Simulation summary

the gas-phase protolysis Sn(CH3)3I + HI → Sn(CH3)2I2 + CH4 by ωB97X-D3(BJ) => Sn–C bond distance (reacting bond, first reactant) 2.12 angstrom, Mayer bond order of the reacting Sn-C bond in the first reactant 1.05, Hirshfeld charge of Sn in the first reactant 0.48 e, length of the reacting H–I bond in the second reactant 1.61 angstrom, Mayer bond order (MBO) of the reactive H–I bond in the second reactant 0.99
transition state for gas-phase ligand exchange between AlH(CH3)2 and SnCl4 to give AlH(CH3)Cl and Sn(CH3)Cl3, singlet pathway by ωB97X-D3(BJ) => d(Sn–C) of the forming bond 2.85 angstrom, forming-bond Sn-C Mayer BO 0.26
the transition state of the gas-phase ligand exchange Sn(C2H5)(CH3)3 + Zn(C2H5)2 → Sn(C2H5)2(CH3)2 + Zn(C2H5)(CH3), singlet path by ωB97X-D3(BJ) => interatomic distance R(Sn-C) of the cleaving bond 2.57 angstrom, Mayer bond order of the breaking Sn–C bond 0.38, interatomic distance R(Zn-C) of the cleaving bond 2.12 angstrom, Mayer bond order of the breaking Zn–C bond 0.59, d(Sn–C) of the forming bond 2.61 angstrom, forming-bond Sn-C Mayer BO 0.35